Compound; Space group; System; Theory; Result
Ba2AuTaO6; P21/m; -; G0W0@r2SCAN; theoretical direct–fundamental quasiparticle gap difference (G₀W₀, electron–hole interaction neglected) 0.00 eV
hexagonal dysprosium indate; -; -; DFT (r2SCAN); electronic part of the relative permittivity (ε_el) 4.08
Mg3ZnS4; Pmn21; temperature: 300, grain: 20, mass of: S, mass: 21.4; Boltzmann equation in r2SCAN, with S's mass set to 21.4; "average lattice thermal conductivity at 300 K (BTE, r2SCAN) with the atomic mass of one element changed 14.42 W/mK; phonon thermal conductivity κ_ph in the highest-κ direction at 300 K, from the Boltzmann equation with r2SCAN and a modified mass for one element 15.02 W/mK; lattice thermal conductivity along the least conductive direction at 300 K (BTE, r2SCAN, one element's atomic mass modified) 13.46 W/mK; ratio of maximum to minimum directional lattice thermal conductivity at 300 K from the Boltzmann transport equation with r2SCAN and an altered atomic mass for one element 1.12; isotopically pure average lattice thermal conductivity at 300 K (r2SCAN, BTE, one element's mass changed) 15.06 W/mK; mean fractional linewidth ⟨Γ/ω⟩ at T = 300 K from the phonon BTE (r2SCAN, one element assigned a different mass) 1.10 %"
Heusler Co2FeGe; -; -; r2SCAN, with independent particles; "imaginary refractive index k of the film at 248 nm 1.80; n_film(248 nm) 2.14"